DFT results

With WC, we obtain for NiAgAs (F-43m) a theoretical E_gap of 0.00 eV.
With rev-vdW-DF2, we obtain for PbS2Sn (Amm2, orthorhombic) a theoretical E_gap of 0.60 eV. Measurements on PbS2Sn (Pnma) find an optical gap of 1.05 eV.